Calculated properties

Calculations on the reaction Ni(tmeda)Cl2* → Ni(tmeda)Cl* + Cl* on Ni/Si-terminated NiSi(111) precovered with 2.6 N(CH3)2 per nm² (1.54 nm² cell, tmeda: tetramethylethylenediamine) with harmonic transition-state theory on RPBE//rev-vdW-DF2 (remark: an adsorbed state may be short-lived; the barrier may be too high, as the path starts above the reactants' lowest state; may be too fast, as any rise to the separated fragments isn't counted; may be bound too weakly, as this method favours another spin; the reactant is unbound in this method, so this means little) yield a base-10 logarithm of the forward reaction rate constant in s⁻¹ at 200 °C of -5.6, a base-10 logarithm of the forward reaction rate constant in s⁻¹ at 300 °C of -2.5 and a base-10 logarithm of the forward reaction rate constant in s⁻¹ at 400 °C of -0.2. Calculations on the reaction Ti(N(CH3)2)2Cl2* → Ti(CH3NCH2)(N(CH3)2)Cl2* + H* on Si-terminated C54-TiSi2(111) precovered with 8.8 Si per nm² (in-plane cell area 1.36 nm²) with harmonic transition-state theory on rev-vdW-DF2 (remark: this method missed its lab check on clean surfaces' barriers; may be too fast, as any rise to the separated fragments isn't counted) yield a base-10 logarithm of the forward reaction rate constant in s⁻¹ at 200 °C of 5.0, a base-10 logarithm of the forward reaction rate constant in s⁻¹ at 300 °C of 6.5, a base-10 logarithm of the forward reaction rate constant in s⁻¹ at 400 °C of 7.6 and a log10 of the fraction of gas-phase collisions with the surface that lead to reaction at 300 °C of -5.8. Calculations on the CH₂C(CH)NH* → CH₂C(CH)N* + H* step on the (101) face of Al/Cu-terminated θ-CuAl₂ with harmonic transition-state theory on rev-vdW-DF2 (remark: this method missed its lab check on barriers; a pose that displaces a surface atom is lower) yield a base-10 logarithm of the forward reaction rate constant in s⁻¹ at 200 °C of 3.7, a base-10 logarithm of the forward reaction rate constant in s⁻¹ at 300 °C of 5.3 and a base-10 logarithm of the forward reaction rate constant in s⁻¹ at 400 °C of 6.5. Calculations on the reaction cyclo[C(CH2CH3)(O)CHCCHCH]* + O* → cyclo[C(CH2CH3)(O)CHCCCH]* + OH* on Ir(100) with harmonic transition-state theory on r²SCAN+rVV10//rev-vdW-DF2 (remark: the same calculation in rev-vdW-DF2 missed its lab check on barriers) yield a log₁₀(k_1/s⁻¹), forward step, per site with θ = 1 for each adsorbed reactant, T = 200 °C of 1.1, a log₁₀(k_1/s⁻¹), forward step, per site with θ = 1 for each adsorbed reactant, T = 300 °C of 3.2, a log₁₀(k_1/s⁻¹), forward step, per site with θ = 1 for each adsorbed reactant, T = 400 °C of 4.7 and a 300 °C reverse rate constant per site at unit coverages, log10(k/s⁻¹) of 1.9. With harmonic transition-state theory on optB88-vdW//rev-vdW-DF2, we obtain for the elementary step RhCl(PF₃)₂* → RhCl(PF₃)* + PF₃* on Rh(211) at an O precoverage of 7.9 nm⁻² (in-plane cell area 1.78 nm²) (remark: the same calculation in rev-vdW-DF2 missed its lab check on clean surfaces' barriers; the surface itself rearranges; the layer rearranges into a higher form than its reference, and a lower one may exist; it may split as it lands; the barrier may be far too high, as the path may not begin at the reactant's lowest pose; may be too fast, as any rise to the separated fragments isn't counted) a base-10 logarithm of the forward reaction rate constant in s⁻¹ at 200 °C of 7.5, a base-10 logarithm of the forward reaction rate constant in s⁻¹ at 300 °C of 8.3 and a base-10 logarithm of the forward reaction rate constant in s⁻¹ at 400 °C of 8.9. Calculations on the reaction TiCpCl3* → Ti(cyclo[CCHCHCHCH])Cl3* + H* on Al-terminated γ-TiAl(110) precovered with 7.3 CH3 per nm² (1.37 nm² cell) with harmonic transition-state theory on r²SCAN+rVV10//rev-vdW-DF2 (remark: the same calculation in rev-vdW-DF2 missed its lab check on clean surfaces' barriers; the surface itself rearranges; the energy of spin polarization is rev-vdW-DF2's; the layer rearranges into a lower form than its reference; the barrier may be too high, as the path starts above the reactants' lowest state; counts from the reactant's rearranged layer; the top may be too high, as its layer is in a higher form than the reactant's; a lower path, on which other bonds change too, may exist; the slab's lower magnetic state isn't used; may be too fast, as any rise to the separated fragments isn't counted) yield a base-10 logarithm of the forward reaction rate constant in s⁻¹ at 200 °C of -13.7, a base-10 logarithm of the forward reaction rate constant in s⁻¹ at 300 °C of -9.2 and a base-10 logarithm of the forward reaction rate constant in s⁻¹ at 400 °C of -6.0. Calculations on the reaction of adsorbed Al(CH₃)₂ with adsorbed MoO₂I₂ to form adsorbed Al(CH₃)₂I and MoO₂I on Mo(111) with harmonic transition-state theory on r²SCAN+rVV10//rev-vdW-DF2 (remark: the same calculation in rev-vdW-DF2 missed its lab check on barriers; a bond is so stretched that an adsorbate may be little more than its pieces; the barrier may be far too high, as the path may not begin at the reactant's lowest pose; the path's real top is probably higher; only an estimate, as no saddle converged) yield a log₁₀(k_1/s⁻¹), forward step, per site with θ = 1 for each adsorbed reactant, T = 200 °C of -5.3, a log₁₀(k_1/s⁻¹), forward step, per site with θ = 1 for each adsorbed reactant, T = 300 °C of -2.3 and a log₁₀(k_1/s⁻¹), forward step, per site with θ = 1 for each adsorbed reactant, T = 400 °C of -0.1. With harmonic transition-state theory on optB88-vdW//rev-vdW-DF2, we obtain for H loss from adsorbed CH₃CH(CH₃)OH to give CH₃CH(CH₃)O* and H* on Ru(0001) after preadsorption of 1.9 C5H5 per nm² (in-plane cell area 1.59 nm²) (remark: the same calculation in rev-vdW-DF2 missed its lab check on clean surfaces' barriers; may be too fast, as any rise to the separated fragments isn't counted) a base-10 logarithm of the forward reaction rate constant in s⁻¹ at 200 °C of 8.9, a base-10 logarithm of the forward reaction rate constant in s⁻¹ at 300 °C of 9.6 and a base-10 logarithm of the forward reaction rate constant in s⁻¹ at 400 °C of 10.1. Calculations on dissociation of adsorbed CH₃CCHCCH₃ into CH₃CCHCCH₂* and H* on Al-terminated NiAl(100) with harmonic transition-state theory on RPBE//rev-vdW-DF2 yield a base-10 logarithm of the forward reaction rate constant in s⁻¹ at 200 °C of 0.3, a base-10 logarithm of the forward reaction rate constant in s⁻¹ at 300 °C of 2.5, a base-10 logarithm of the forward reaction rate constant in s⁻¹ at 400 °C of 4.0 and a 300 °C reverse rate constant per site at unit coverages, log10(k/s⁻¹) of 3.8. Calculations on the reaction HfHCp(NH)Cl* → HfHCp(NH)* + Cl* on Hf/N-terminated HfN(100) with harmonic transition-state theory on RPBE//rev-vdW-DF2 yield a base-10 logarithm of the forward reaction rate constant in s⁻¹ at 200 °C of 8.6, a base-10 logarithm of the forward reaction rate constant in s⁻¹ at 300 °C of 9.3, a base-10 logarithm of the forward reaction rate constant in s⁻¹ at 400 °C of 9.8 and a 300 °C reverse rate constant per site at unit coverages, log10(k/s⁻¹) of 7.3. Calculations on the reaction MoF6* + SiCl3* → MoF5* + SiCl3F* on Si-terminated hexagonal MoSi2(10-11) with harmonic transition-state theory on rev-vdW-DF2 (remark: this method missed its lab check on barriers; the surface itself rearranges; only an estimate, as no saddle converged; further bonds break past the saddle) yield a log₁₀(k_1/s⁻¹), forward step, per site with θ = 1 for each adsorbed reactant, T = 200 °C of 1.5, a log₁₀(k_1/s⁻¹), forward step, per site with θ = 1 for each adsorbed reactant, T = 300 °C of 3.3, a log₁₀(k_1/s⁻¹), forward step, per site with θ = 1 for each adsorbed reactant, T = 400 °C of 4.6 and a 300 °C reverse rate constant per site at unit coverages, log10(k/s⁻¹) of -1.3. Calculations on breakdown of CHCO already adsorbed on Al/Ru-terminated RuAl(110) into CH* and CO* with harmonic transition-state theory on rev-vdW-DF2 (remark: this method missed its lab check on barriers) yield a base-10 logarithm of the forward reaction rate constant in s⁻¹ at 200 °C of 9.6, a base-10 logarithm of the forward reaction rate constant in s⁻¹ at 300 °C of 10.3, a base-10 logarithm of the forward reaction rate constant in s⁻¹ at 400 °C of 10.8 and a 300 °C reverse rate constant per site at unit coverages, log10(k/s⁻¹) of -2.1. With harmonic transition-state theory on rev-vdW-DF2, we obtain for HCl* → Cl* + H* on NbSi₂(101̄2), Si termination, SiCl precoverage 3.9 nm⁻² (in-plane cell area 1.53 nm²) (remark: this method missed its lab check on clean surfaces' barriers) a base-10 logarithm of the forward reaction rate constant in s⁻¹ at 200 °C of 10.0, a base-10 logarithm of the forward reaction rate constant in s⁻¹ at 300 °C of 10.3, a base-10 logarithm of the forward reaction rate constant in s⁻¹ at 400 °C of 10.5, a 300 °C reverse rate constant per site at unit coverages, log10(k/s⁻¹) of 4.5 and a log10 of the reactive sticking coefficient at 300 °C, neglecting site blocking by the layer of -1.5. With harmonic transition-state theory on RPBE//rev-vdW-DF2, we obtain for the splitting of surface-bound W(CH₃)₆ into adsorbed W(CH₂)(CH₃)₅ and one hydrogen adatom on the silicon-terminated (112) face of tetragonal WSi₂ precovered with 6.4 chlorine atoms per square nanometer (in-plane cell area 1.24 nm²) (remark: the surface itself rearranges; an adsorbed state may be short-lived; only a state on top of the layer, and a chemisorbed one may have been missed; the layer has a lower arrangement that the search missed; the layer rearranges into a higher form than its reference, and a lower one may exist; may include a further rebuilding of the surface; only an estimate, as no saddle converged; may be too fast, as any rise to the separated fragments isn't counted; the reactant is unbound in this method, so this means little) a base-10 logarithm of the forward reaction rate constant in s⁻¹ at 200 °C of -11.5, a base-10 logarithm of the forward reaction rate constant in s⁻¹ at 300 °C of -7.6 and a base-10 logarithm of the forward reaction rate constant in s⁻¹ at 400 °C of -4.8. With harmonic transition-state theory on r²SCAN+rVV10//rev-vdW-DF2, we obtain for the reaction CHNH2* → NH2* + CH* on Al-terminated Ni2Al3(10-11) (remark: the same calculation in rev-vdW-DF2 missed its lab check on barriers) a base-10 logarithm of the forward reaction rate constant in s⁻¹ at 200 °C of 6.0, a base-10 logarithm of the forward reaction rate constant in s⁻¹ at 300 °C of 7.3, a base-10 logarithm of the forward reaction rate constant in s⁻¹ at 400 °C of 8.3 and a 300 °C reverse rate constant per site at unit coverages, log10(k/s⁻¹) of -14.5. Calculations on the elementary step AlHI* → AlI* + H* on the Al/Cu-terminated η2-CuAl(001) surface, with cell axes ordered b < c < a with harmonic transition-state theory on r²SCAN+rVV10//rev-vdW-DF2 (remark: the same calculation in rev-vdW-DF2 missed its lab check on barriers) yield a base-10 logarithm of the forward reaction rate constant in s⁻¹ at 200 °C of 5.4, a base-10 logarithm of the forward reaction rate constant in s⁻¹ at 300 °C of 6.8, a base-10 logarithm of the forward reaction rate constant in s⁻¹ at 400 °C of 7.9 and a 300 °C reverse rate constant per site at unit coverages, log10(k/s⁻¹) of 9.4. With harmonic transition-state theory on RPBE//rev-vdW-DF2, we obtain for the cyclo[CH(SiH₂)CHCHCHCH](ad) → C5H5(ad) + SiH₂(ad) reaction on the Si termination of HfSi(210) (unit cell with b < c < a) a base-10 logarithm of the forward reaction rate constant in s⁻¹ at 200 °C of 13.0, a base-10 logarithm of the forward reaction rate constant in s⁻¹ at 300 °C of 13.1, a base-10 logarithm of the forward reaction rate constant in s⁻¹ at 400 °C of 13.1 and a 300 °C reverse rate constant per site at unit coverages, log10(k/s⁻¹) of 3.8. With harmonic transition-state theory on r²SCAN+rVV10//rev-vdW-DF2, we obtain for the reaction Al(CH3CH(CH2)CH3)3Cl* + ZrCp2Cl* → Zr(CH3CH(CH2)CH3)Cp2Cl* + Al(CH3CH(CH2)CH3)2Cl* on Al-terminated D023-ZrAl3(110) (remark: the same calculation in rev-vdW-DF2 missed its lab check on barriers; a much lower path may exist; only an estimate, as no saddle converged) a log₁₀(k_1/s⁻¹), forward step, per site with θ = 1 for each adsorbed reactant, T = 200 °C of -6.6, a log₁₀(k_1/s⁻¹), forward step, per site with θ = 1 for each adsorbed reactant, T = 300 °C of -3.2, a log₁₀(k_1/s⁻¹), forward step, per site with θ = 1 for each adsorbed reactant, T = 400 °C of -0.9 and a 300 °C reverse rate constant per site at unit coverages, log10(k/s⁻¹) of -2.3. With harmonic transition-state theory on r²SCAN+rVV10//rev-vdW-DF2, we obtain for the reaction HCl* → Cl* + H* on Si-terminated IrSi(011) (axes b < a < c) precovered with 12.7 F per nm² (1.57 nm² cell) (remark: the same calculation in rev-vdW-DF2 missed its lab check on clean surfaces' barriers; the surface itself rearranges; the layer rearranges into a lower form than its reference; the layer has a lower arrangement that the search missed; counts from the reactant's rearranged layer; the search may have missed a lower arrangement of the layer; may include a further rebuilding of the surface; the layer is metastable; only an estimate, as no saddle converged) a base-10 logarithm of the forward reaction rate constant in s⁻¹ at 200 °C of 13.0, a base-10 logarithm of the forward reaction rate constant in s⁻¹ at 300 °C of 13.1 and a base-10 logarithm of the forward reaction rate constant in s⁻¹ at 400 °C of 13.1.